When the (010) surface of gallium tantalate (space group Pbcn) (film 17.4 angstroms in thickness) is calculated with MACE-MPA-0 (machine-learned potential), the specific surface energy is 1.0 J m⁻². When a neutral Ga vacancy in YGaAl2 (space group P4/mmm) (32-atom cell) is calculated with PBEsol, the average DOS within approximately ±0.4 eV of the Fermi level is 0.378 states/eV per atom. When In substituting for Zn in La4Ag3Zn (space group P4/mmm) (1 in 4) is calculated with mBEEF, the average DOS within approximately ±0.4 eV of the Fermi level is 0.896 states/eV per atom. When Pd₃Te₂Se₂ (space group Cm) is calculated with HSE06, the formation energy per atom is -0.4 eV per atom. We ran PBEsol on the (100) surface of ZrTi₄Ir (space group C2/m) (film 4.0 angstroms in thickness) and found that its E_vac − EF is 3.8 eV. We ran r2SCAN on Li_{Ni} (next to 3 Co and 9 Ni) in FeCo₂Ni₄ (space group R3m) (dopant: Li, 25%) and found that its average DOS within approximately ±0.4 eV of the Fermi level is 0.806 states/eV per atom, its degree of spin polarisation around EF is -66.10 %, its M_tot per cell is 8.491 μ_B and its maximum atom-resolved spin moment is 2.894 μ_B. When NiAg₈ (space group I4/mmm) is calculated with PET-OMat-S (machine-learned potential), the G_Hill is 24.36 GPa, the Hill-averaged Young's modulus is 67.39 GPa, the elastic stiffness constant C11 is 137.2 GPa, the elastic stiffness constant C12 is 63.02 GPa, the elastic stiffness constant C13 is 88.82 GPa and the elastic stiffness constant C33 is 111.4 GPa. We ran PBEsol on the (110) surface of VFeGa (space group I4mm) (film 10.0 angstroms in thickness) and found that its E_vac − EF is 4.7 eV. When Be_{Cu} in stannite Cu₂HgSnTe₄ (1 out of 8) is calculated with PBEsol, the substitution energy E_sub is 0.1 eV. We ran HSEsol on a thin film exposing the (100) face of Cu₈Al (roughly 8 Å in thickness, a {110} face of the cubic parent, outermost copper substituted with cobalt) and found that its magnetization M is 0.7 Bohr magnetons per atom. We ran SCAN on AgAlSnSe₄ (space group Imma) (remark: doubtful: it includes the strain energy of another functional's geometry) and found that its formation energy per atom is -0.5 eV per atom. When the (010) surface of SrZnSn₂ (space group P2₁/m) (film 4.5 angstroms in thickness) is calculated with r2SCAN (remark: doubtful), the average DOS within approximately ±0.2 eV of the Fermi level is 0.582 states/eV per atom. We ran r2SCAN on the (100) surface of LaPdGeP (space group P4/nmm) (8.3 Å film) and found that its E_vac − EF is 3.8 eV. We ran optPBE-vdW on N_{O} (3-fold site) in MgNi₄O₈ (space group R-3m) (1 out of 16) (remark: not the ground state) and found that its M_tot per cell is 3 μ_B and its maximum atom-resolved spin moment is 1.443 μ_B. When AlNbO4 (space group P2) is calculated with r2SCAN, the formation energy per atom is -2.9 eV per atom. When xieite (iron chromite) is calculated with HSE06, the maximum atom-resolved spin moment is 3.535 μ_B. When Y₂FeGa₆ (space group Fm-3m) is calculated with HSE06, the magnetization M is 0.3 Bohr magnetons per atom. When a thin film exposing the (100) face of SrMnRhGe₂ (around 8 angstroms thick, outermost manganese swapped out for iron) is calculated with r2SCAN, the magnetization M is 0.6 Bohr magnetons per atom. We ran HISS+SOC on In2GaSb3 (space group P-4m2) and found that its calculated band-gap energy is 0.3 eV. We ran HSE06+D3(BJ) on Te_{Cu}× in Cu₂TeBr₆ (space group R-3) (36-atom supercell, elemental reference states) (remark: doubtful: it includes the strain energy of another functional's geometry) and found that its defect formation enthalpy ΔHf is 2.6 eV. When the (010) surface of LuB₂C (space group Pbam) (film 13.5 angstroms in thickness) is calculated with PBEsol, the specific surface energy is 3.3 J m⁻². When the (110) surface of Ba₅Ga₂Bi₅ (space group C2/m) (film 13.4 angstroms in thickness) is calculated with HSE06, the E_vac − EF is 3.1 eV. We ran PBEsol on the (101) surface of CeCoGeH (space group P4/nmm) (film 10.4 angstroms in thickness) and found that its specific surface energy is 1.4 J m⁻². We ran PBEsol on Hᵢ× in ZrCu₂Sn (space group P6₃/mmc) (32-atom supercell, elemental reference states) and found that its defect formation enthalpy ΔHf is 0.6 eV.